Computed values

According to DFT (PBEsol), the band of the antisymmetric C-H stretch of CH3 bonded to C (12 modes per cell) at the reacting site after the step O-H* + Hf(OiPr)4 → O-Hf(OiPr)3* + iPrOH on α-cristobalite SiO2(101) with 4.9 single silanols per nm² (1.6 nm² cell) (remark: not checked against measurements; another conformer than in r2SCAN+rVV10; the product may have lower forms) has an IR intensity per cell with the field normal to the surface of 49 km/mol.
According to r²SCAN+rVV10, the band of the antisymmetric Si-Cl stretch of Cl bonded to Si (2 modes per cell) at the reacting site after the step SiHCl3(g) → SiCl3* + H* (at the two atoms of one dimer (bare Si and bare Ge)) on clean Si(001)-(2×1) surface (2.4 nm² supercell) (remark: not checked against measurements; the product may have lower forms) has an IR intensity per cell with the field normal to the surface of 44 km/mol.